DFT results

1. In22.6Ge9.3Zr5.2O62.9 glass: r²SCAN+rVV10 (remark: a learned potential made the glass; this method failed its lab check; its conductivities tend to be low) thermal conductivity (Allen-Feldman, 100 K) 0.428 W/(m·K), thermal conductivity (Allen-Feldman, 150 K) 0.562 W/(m·K), thermal conductivity (Allen-Feldman, 200 K) 0.653 W/(m·K), thermal conductivity (Allen-Feldman, 250 K) 0.715 W/(m·K), thermal conductivity (Allen-Feldman, 400 K) 0.811 W/(m·K), thermal conductivity (Allen-Feldman, 500 K) 0.840 W/(m·K)
2. amorphous Ge26As17Sb13Se44: r²SCAN+rVV10 (remark: a learned potential made the glass; this method failed its lab check; its conductivities tend to be low) thermal conductivity (Allen-Feldman, 100 K) 0.147 W/(m·K), thermal conductivity (Allen-Feldman, 150 K) 0.156 W/(m·K), thermal conductivity (Allen-Feldman, 200 K) 0.160 W/(m·K), thermal conductivity (Allen-Feldman, 250 K) 0.162 W/(m·K), thermal conductivity (Allen-Feldman, 400 K) 0.164 W/(m·K), thermal conductivity (Allen-Feldman, 500 K) 0.165 W/(m·K)
3. Zr22Ti11.3O66.7 glass: r²SCAN+rVV10 (remark: a learned potential made the glass; this method failed its lab check; its conductivities tend to be low) thermal conductivity (Allen-Feldman, 100 K) 0.485 W/(m·K), thermal conductivity (Allen-Feldman, 150 K) 0.705 W/(m·K), thermal conductivity (Allen-Feldman, 200 K) 0.864 W/(m·K), thermal conductivity (Allen-Feldman, 250 K) 0.977 W/(m·K), thermal conductivity (Allen-Feldman, 400 K) 1.16 W/(m·K), thermal conductivity (Allen-Feldman, 500 K) 1.21 W/(m·K)
4. SiAsTe glass (atomic ratio Si:As:Te = 33:9:58): r²SCAN+rVV10 (remark: a learned potential made the glass; this method failed its lab check; its conductivities tend to be low) thermal conductivity (Allen-Feldman, 600 K) 0.124 W/(m·K)
5. Hf25.8Ti4.4Al3.7O66 glass: r²SCAN+rVV10 (remark: a learned potential made the glass; this method failed its lab check; its conductivities tend to be low) thermal conductivity (Allen-Feldman, 100 K) 0.400 W/(m·K), thermal conductivity (Allen-Feldman, 150 K) 0.566 W/(m·K), thermal conductivity (Allen-Feldman, 200 K) 0.696 W/(m·K), thermal conductivity (Allen-Feldman, 250 K) 0.794 W/(m·K), thermal conductivity (Allen-Feldman, 400 K) 0.956 W/(m·K), thermal conductivity (Allen-Feldman, 500 K) 1.01 W/(m·K)
6. Hf26.3Si8.8O54.5N10.4 glass: r²SCAN+rVV10 (remark: a learned potential made the glass; this method failed its lab check; its conductivities tend to be low) thermal conductivity (Allen-Feldman, 600 K) 0.860 W/(m·K)
7. Si30.8Mg3.8O65.4 glass: r²SCAN+rVV10 (remark: a learned potential made the glass; this method failed its lab check; its conductivities tend to be low) thermal conductivity (Allen-Feldman, 100 K) 0.480 W/(m·K), thermal conductivity (Allen-Feldman, 150 K) 0.671 W/(m·K), thermal conductivity (Allen-Feldman, 200 K) 0.803 W/(m·K), thermal conductivity (Allen-Feldman, 250 K) 0.899 W/(m·K), thermal conductivity (Allen-Feldman, 400 K) 1.07 W/(m·K), thermal conductivity (Allen-Feldman, 500 K) 1.13 W/(m·K)
8. amorphous Ge25As14Te33Se28: r²SCAN+rVV10 (remark: a learned potential made the glass; this method failed its lab check; its conductivities tend to be low) thermal conductivity (Allen-Feldman, 600 K) 0.133 W/(m·K)
9. Zr18.3Ti8.3Hf6.7O66.7 glass: r²SCAN+rVV10 (remark: a learned potential made the glass; this method failed its lab check; its conductivities tend to be low) thermal conductivity (Allen-Feldman, 100 K) 0.463 W/(m·K), thermal conductivity (Allen-Feldman, 150 K) 0.669 W/(m·K), thermal conductivity (Allen-Feldman, 200 K) 0.821 W/(m·K), thermal conductivity (Allen-Feldman, 250 K) 0.930 W/(m·K), thermal conductivity (Allen-Feldman, 400 K) 1.10 W/(m·K), thermal conductivity (Allen-Feldman, 500 K) 1.15 W/(m·K)
10. GaSe glass (atomic ratio Ga:Se = 16:84): r²SCAN+rVV10 (remark: a learned potential made the glass; this method failed its lab check; its conductivities tend to be low) thermal conductivity (Allen-Feldman, 100 K) 0.134 W/(m·K), thermal conductivity (Allen-Feldman, 150 K) 0.142 W/(m·K), thermal conductivity (Allen-Feldman, 200 K) 0.145 W/(m·K), thermal conductivity (Allen-Feldman, 250 K) 0.147 W/(m·K), thermal conductivity (Allen-Feldman, 400 K) 0.149 W/(m·K), thermal conductivity (Allen-Feldman, 500 K) 0.149 W/(m·K)
11. melt-quenched amorphous HfGeOx (Hf:Ge = 92:8): r²SCAN+rVV10 (remark: a learned potential made the glass; this method failed its lab check; its conductivities tend to be low) thermal conductivity (Allen-Feldman, 600 K) 0.980 W/(m·K)
12. selenium glass: r²SCAN+rVV10 (remark: a learned potential made the glass; this method failed its lab check; its conductivities tend to be low) thermal conductivity (Allen-Feldman, 600 K) 0.133 W/(m·K)
13. GeSbTe glass (atomic ratio Ge:Sb:Te = 40:9:51): r²SCAN+rVV10 (remark: a learned potential made the glass; this method failed its lab check; its conductivities tend to be low) thermal conductivity (Allen-Feldman, 600 K) 0.176 W/(m·K)
14. GeTeSe glass (atomic ratio Ge:Te:Se = 16:63:21): r²SCAN+rVV10 (remark: a learned potential made the glass; this method failed its lab check; its conductivities tend to be low) thermal conductivity (Allen-Feldman, 100 K) 0.117 W/(m·K), thermal conductivity (Allen-Feldman, 150 K) 0.121 W/(m·K), thermal conductivity (Allen-Feldman, 200 K) 0.122 W/(m·K), thermal conductivity (Allen-Feldman, 250 K) 0.123 W/(m·K), thermal conductivity (Allen-Feldman, 400 K) 0.124 W/(m·K), thermal conductivity (Allen-Feldman, 500 K) 0.124 W/(m·K)
15. BCN:H glass (44 at.% B, 7 at.% C, 41 at.% N and 8 at.% H, mass density 2.928 g cm⁻³): r²SCAN+rVV10 (remark: a learned potential made the glass; the glass is under strong stress; this method failed its lab check; its conductivities tend to be low) thermal conductivity (Allen-Feldman, 600 K) 2.95 W/(m·K)
16. amorphous Sb19S43Se38: r²SCAN+rVV10 (remark: a learned potential made the glass; this method failed its lab check; its conductivities tend to be low) thermal conductivity (Allen-Feldman, 100 K) 0.128 W/(m·K), thermal conductivity (Allen-Feldman, 150 K) 0.136 W/(m·K), thermal conductivity (Allen-Feldman, 200 K) 0.139 W/(m·K), thermal conductivity (Allen-Feldman, 250 K) 0.140 W/(m·K), thermal conductivity (Allen-Feldman, 400 K) 0.142 W/(m·K), thermal conductivity (Allen-Feldman, 500 K) 0.143 W/(m·K)